Crystal; Symmetry; Case; Method; Remark; Result
Hf3FeCo2; P-3m1; neutral Co-on-Hf antisite (next to 4 Co and 4 Fe), 36-atom cell; r²SCAN; -; "mean outward shift of the defect site's first shell of neighbours 0.031 Å; largest shift of a host atom 0.145 Å"
Ag2Cu3; P4/nmm; (101) surface, 11.3 Å film; PET-OMAD-S (machine-learned potential); -; surface energy 1.52 J/m²
monoclinic Pd6Ag5Sn; P2/m; neutral antisite palladium on the silver sublattice (PdAg) (next to 4 Ag and 8 Pd), 24-atom supercell, elemental reference states; optPBE-vdW; doubtful: it includes the strain energy of another functional's geometry; formation energy 0.14 eV
Sc2Bi2Sb2Te9; -; neutral vacancy on the tellurium sublattice (VTe) (site 3 of 9) in a sheet, 30-atom host supercell; GGA-PBEsol; doubtful; ionization potential 4.64 eV
monoclinic Rh3Sn4; C2/m; -; SevenNet-l3i5 (machine-learned potential); -; volume 20.4 Å³ per atom
monoclinic Ta4WSe10; Cm; ultrathin sheet, 1L; rVV10; -; formation energy -0.58 eV per atom
RuRh4Al5; P4/mmm; -; SOGGA11; -; density of states within about 0.4 eV of the Fermi level 0.266 states/eV per atom
hexagonal TaCo3(0001); P63/mmc; 4.1-Å-thick slab; HSE; doubtful: it includes the strain energy of another functional's geometry; surface energy 1.54 J/m²